[SCAN+rVV10] AuK3CsCl3 in Pm-3m, ε_biax = +3% in the (111) plane, all other strains zero: energy relative to the unstrained cell = 6.382 meV/atom, mean in-plane stress, positive in tension = 1.026 GPa
[PBEsol] TaW2 in Cmmm: volume = 16 Å³ per atom
[r2SCAN] YMoO3 in Pnma (remark: not the ground state): volume = 12 Å³ per atom
[HSE06+D3(BJ)] W2SnS3Se3 in Cm, +0.8% biaxial strain in the (001) plane: volume = 20 Å³ per atom
[rMS-RPBEl] ZnBeSeTe in Pmm2, under uniaxial strain of +0.5% in the [001] direction: calculated smallest direct gap = 1.719 eV
[HSE06] HfTiMoPd in F-43m: density of states within about 0.2 eV of the Fermi level = 0.316 states/eV per atom, mean Fermi velocity = 4.632 10⁵ m/s, shear modulus (Hill average) = 78.92 GPa, Young's modulus (Hill average) = 206.0 GPa, elastic constant C11 = 312.1 GPa, elastic constant C12 = 108.7 GPa
[AM05] InMnSn in P4/nmm: net magnetic moment = 1.0 μB per atom
[r2SCAN+rVV10] SnPb2Br6 in R-3m, P = 2 GPa (remark: without LO-TO splitting): highest zone-center phonon frequency = 173 cm⁻¹